{"compound": "RbCsK3F5", "space_group": "Cm", "method": "GW (G₀W₀@PBE)", "theoretical VBM–CBM gap [eV]": 9.0}
{"compound": "orthorhombic SrYCuS3", "space_group": "Cmcm, orthorhombic", "method": "HSEsol", "theoretical Eg^dir [eV]": 2.416}
{"compound": "monoclinic LaY3In4S12", "space_group": "Pm, monoclinic", "method": "r2SCAN+SOC", "remark": "doubtful: the cell and its end members may not have kept one structure", "excess enthalpy over a mechanical mixture of Pnma YInS3 and Pnma LaInS3 [meV per atom]": 2.865}
{"compound": "SrBaO4", "space_group": "C2", "system": "on the lattice of SrCaO4", "method": "r2SCAN+D3(BJ)-ATM", "remark": "doubtful: this method may have relaxed the cell to another structure than the given one", "lowest optical-branch frequency at the BZ center (negative for an imaginary mode) [cm-1]": 65.62, "mean electronic dielectric constant ε∞": 3.450}
{"compound": "tetragonal Zn3In", "space_group": "I4/mmm, tetragonal", "method": "WC", "theoretical VBM–CBM gap [eV]": 0.0}
{"compound": "Rh3Ag2Sb", "space_group": "P-3m1", "system": "+2.4% biaxial strain in the (0001) plane, other dimensions held", "method": "HSE06 hybrid DFT", "theoretical VBM–CBM gap [eV]": 0.0}
{"compound": "monoclinic Sc6Sn2SiTe3", "space_group": "C2/m, monoclinic", "system": "at a pressure of 0.5 GPa", "method": "r2SCAN meta-GGA", "remark": "without LO-TO splitting", "highest phonon wavenumber at q = 0 (without LO–TO splitting) [cm-1]": 297}
{"compound": "tetragonal CsBeAs", "space_group": "P4/nmm, tetragonal", "method": "r2SCAN meta-GGA", "remark": "doubtful", "mean electronic dielectric constant ε∞": 7.759, "polarization-averaged long-wavelength refractive index": 2.785}